First-principles data

Within r²SCAN+rVV10, the bismuth tin telluride Bi2Sn3Te6 (R-3m) is found to have a largest longitudinal-mode acousto-optic figure of merit of 17786.3 10⁻¹⁵ s³/kg, a max. Brillouin FOM (n⁷p²/ρv) of 265495 10⁻⁹ m² s/kg, a pressure dependence of the mean index of refraction d⟨n⟩/dP of 344.84 10⁻³ per GPa and a maximum stress-optic constant C of 314.72 per TPa.
Within r²SCAN+rVV10, CdCN2 (R-3m) is found to have a largest longitudinal-mode acousto-optic figure of merit of 1.09 10⁻¹⁵ s³/kg, a max. Brillouin FOM (n⁷p²/ρv) of 207.2 10⁻⁹ m² s/kg, a pressure dependence of the mean index of refraction d⟨n⟩/dP of 2.21 10⁻³ per GPa and a maximum stress-optic constant C of 63.97 per TPa.
TaNaSiO5 (C2/c) was studied in r²SCAN+rVV10, where its largest longitudinal-mode acousto-optic figure of merit equals 1.77 10⁻¹⁵ s³/kg, its max. Brillouin FOM (n⁷p²/ρv) equals 85.9 10⁻⁹ m² s/kg, its pressure dependence of the mean index of refraction d⟨n⟩/dP equals 2.29 10⁻³ per GPa and its maximum stress-optic constant C equals 6.45 per TPa.
Within r2SCAN, Ca3AlAs3 (Pnma) is found to have a largest longitudinal-mode acousto-optic figure of merit of 11.00 10⁻¹⁵ s³/kg, a max. Brillouin FOM (n⁷p²/ρv) of 408.1 10⁻⁹ m² s/kg, a pressure dependence of the mean index of refraction d⟨n⟩/dP of 7.79 10⁻³ per GPa and a maximum stress-optic constant C of 16.02 per TPa.
the indium tungsten oxide In6WO12 (R-3) was studied in r²SCAN+rVV10, where its largest longitudinal-mode acousto-optic figure of merit equals 1.15 10⁻¹⁵ s³/kg, its max. Brillouin FOM (n⁷p²/ρv) equals 71.7 10⁻⁹ m² s/kg, its pressure dependence of the mean index of refraction d⟨n⟩/dP equals -2.47 10⁻³ per GPa and its maximum stress-optic constant C equals 5.90 per TPa.
Within r²SCAN+rVV10, the lutetium zirconium oxide Lu4Zr3O12 (P-1) is found to have a largest longitudinal-mode acousto-optic figure of merit of 0.71 10⁻¹⁵ s³/kg, a max. Brillouin FOM (n⁷p²/ρv) of 89.0 10⁻⁹ m² s/kg, a pressure dependence of the mean index of refraction d⟨n⟩/dP of 1.32 10⁻³ per GPa and a maximum stress-optic constant C of 6.38 per TPa.
Within r²SCAN+rVV10, KGe2N3 (Cmc21) is found to have a largest longitudinal-mode acousto-optic figure of merit of 5.61 10⁻¹⁵ s³/kg, a max. Brillouin FOM (n⁷p²/ρv) of 99.0 10⁻⁹ m² s/kg, a pressure dependence of the mean index of refraction d⟨n⟩/dP of -5.74 10⁻³ per GPa and a maximum stress-optic constant C of 7.16 per TPa.
Within r²SCAN+rVV10, BiZn2O6P (Pnma) is found to have a largest longitudinal-mode acousto-optic figure of merit of 1.78 10⁻¹⁵ s³/kg, a max. Brillouin FOM (n⁷p²/ρv) of 78.0 10⁻⁹ m² s/kg, a pressure dependence of the mean index of refraction d⟨n⟩/dP of 2.26 10⁻³ per GPa and a maximum stress-optic constant C of 4.94 per TPa.
the potassium copper tantalum selenide KCu2TaSe4 (Ama2) was studied in r²SCAN+rVV10, where its largest longitudinal-mode acousto-optic figure of merit equals 183.44 10⁻¹⁵ s³/kg, its max. Brillouin FOM (n⁷p²/ρv) equals 1729.6 10⁻⁹ m² s/kg, its pressure dependence of the mean index of refraction d⟨n⟩/dP equals 55.89 10⁻³ per GPa and its maximum stress-optic constant C equals 34.6 per TPa.
Within r²SCAN+rVV10, the calcium copper zinc phosphide Ca2CuZn2P3 (P63/mmc) is found to have a largest longitudinal-mode acousto-optic figure of merit of 5.44 10⁻¹⁵ s³/kg, a max. Brillouin FOM (n⁷p²/ρv) of 510 10⁻⁹ m² s/kg, a pressure dependence of the mean index of refraction d⟨n⟩/dP of 3.50 10⁻³ per GPa and a maximum stress-optic constant C of 16.99 per TPa.
orthorhombic ScLaO3 was studied in r²SCAN+rVV10, where its largest longitudinal-mode acousto-optic figure of merit equals 0.45 10⁻¹⁵ s³/kg, its max. Brillouin FOM (n⁷p²/ρv) equals 43.8 10⁻⁹ m² s/kg, its pressure dependence of the mean index of refraction d⟨n⟩/dP equals 0.91 10⁻³ per GPa and its maximum stress-optic constant C equals 3.57 per TPa.
Within r²SCAN+rVV10, cubic spinel In5AgS8 (F-43m) is found to have a largest longitudinal-mode acousto-optic figure of merit of 10.24 10⁻¹⁵ s³/kg, a max. Brillouin FOM (n⁷p²/ρv) of 102 10⁻⁹ m² s/kg, a pressure dependence of the mean index of refraction d⟨n⟩/dP of -8.32 10⁻³ per GPa and a maximum stress-optic constant C of 25.1 per TPa.
the barium bismuth oxide Ba2Bi2O5 (P21/c) was studied in r²SCAN+rVV10, where its largest longitudinal-mode acousto-optic figure of merit equals 26.04 10⁻¹⁵ s³/kg, its max. Brillouin FOM (n⁷p²/ρv) equals 530.6 10⁻⁹ m² s/kg, its pressure dependence of the mean index of refraction d⟨n⟩/dP equals 14.88 10⁻³ per GPa and its maximum stress-optic constant C equals 15.5 per TPa.
ZrGeO4 (I41/a) was studied in r²SCAN+rVV10, where its largest longitudinal-mode acousto-optic figure of merit equals 1.26 10⁻¹⁵ s³/kg, its max. Brillouin FOM (n⁷p²/ρv) equals 56.9 10⁻⁹ m² s/kg, its pressure dependence of the mean index of refraction d⟨n⟩/dP equals -1.15 10⁻³ per GPa and its maximum stress-optic constant C equals 5.18 per TPa.
the thallium sulfide Tl2S5 (P212121) was studied in r²SCAN+rVV10, where its largest longitudinal-mode acousto-optic figure of merit equals 423.92 10⁻¹⁵ s³/kg, its max. Brillouin FOM (n⁷p²/ρv) equals 3358 10⁻⁹ m² s/kg, its pressure dependence of the mean index of refraction d⟨n⟩/dP equals 104.97 10⁻³ per GPa and its maximum stress-optic constant C equals 67.4 per TPa.
Within r²SCAN+rVV10, Al2MgSi2O8 (P-1) is found to have a largest longitudinal-mode acousto-optic figure of merit of 0.30 10⁻¹⁵ s³/kg, a max. Brillouin FOM (n⁷p²/ρv) of 24.9 10⁻⁹ m² s/kg, a pressure dependence of the mean index of refraction d⟨n⟩/dP of 1.78 10⁻³ per GPa and a maximum stress-optic constant C of 2.91 per TPa.
orthorhombic YLaO3 was studied in r²SCAN+rVV10, where its largest longitudinal-mode acousto-optic figure of merit equals 0.45 10⁻¹⁵ s³/kg, its max. Brillouin FOM (n⁷p²/ρv) equals 36.8 10⁻⁹ m² s/kg, its pressure dependence of the mean index of refraction d⟨n⟩/dP equals 1.32 10⁻³ per GPa and its maximum stress-optic constant C equals 3.99 per TPa.
La2B4O9 (P-1) was studied in r²SCAN+rVV10, where its largest longitudinal-mode acousto-optic figure of merit equals 0.44 10⁻¹⁵ s³/kg, its max. Brillouin FOM (n⁷p²/ρv) equals 47.0 10⁻⁹ m² s/kg, its pressure dependence of the mean index of refraction d⟨n⟩/dP equals 1.67 10⁻³ per GPa and its maximum stress-optic constant C equals 3.21 per TPa.
Dy2TeSe2 (Immm) was studied in r²SCAN+rVV10, where its largest longitudinal-mode acousto-optic figure of merit equals 91.79 10⁻¹⁵ s³/kg, its max. Brillouin FOM (n⁷p²/ρv) equals 1920.9 10⁻⁹ m² s/kg, its pressure dependence of the mean index of refraction d⟨n⟩/dP equals 35.29 10⁻³ per GPa and its maximum stress-optic constant C equals 25.73 per TPa.
AlCu2BSe4 (I-4) was studied in r²SCAN+rVV10, where its largest longitudinal-mode acousto-optic figure of merit equals 12.16 10⁻¹⁵ s³/kg, its max. Brillouin FOM (n⁷p²/ρv) equals 200.6 10⁻⁹ m² s/kg, its pressure dependence of the mean index of refraction d⟨n⟩/dP equals -0.85 10⁻³ per GPa and its maximum stress-optic constant C equals 26.6 per TPa.
Within r²SCAN+rVV10, the indium aluminum phosphide InAl2P3 (Cc) is found to have a largest longitudinal-mode acousto-optic figure of merit of 6.38 10⁻¹⁵ s³/kg, a max. Brillouin FOM (n⁷p²/ρv) of 10.5 10⁻⁹ m² s/kg, a pressure dependence of the mean index of refraction d⟨n⟩/dP of -4.68 10⁻³ per GPa and a maximum stress-optic constant C of 17.93 per TPa.
Zn2GeTe4 (I-42m) was studied in r²SCAN+rVV10, where its largest longitudinal-mode acousto-optic figure of merit equals 155.90 10⁻¹⁵ s³/kg, its max. Brillouin FOM (n⁷p²/ρv) equals 2946.5 10⁻⁹ m² s/kg, its pressure dependence of the mean index of refraction d⟨n⟩/dP equals 46.90 10⁻³ per GPa and its maximum stress-optic constant C equals 34.47 per TPa.
ThGeO4 (I41/a) was studied in r²SCAN+rVV10, where its largest longitudinal-mode acousto-optic figure of merit equals 0.69 10⁻¹⁵ s³/kg, its max. Brillouin FOM (n⁷p²/ρv) equals 7.5 10⁻⁹ m² s/kg, its pressure dependence of the mean index of refraction d⟨n⟩/dP equals -0.11 10⁻³ per GPa and its maximum stress-optic constant C equals 6.62 per TPa.
the barium zinc oxide Ba2ZnO3 (C2/c) was studied in r²SCAN+rVV10, where its largest longitudinal-mode acousto-optic figure of merit equals 1.27 10⁻¹⁵ s³/kg, its max. Brillouin FOM (n⁷p²/ρv) equals 54.5 10⁻⁹ m² s/kg, its pressure dependence of the mean index of refraction d⟨n⟩/dP equals 3.26 10⁻³ per GPa and its maximum stress-optic constant C equals 3.80 per TPa.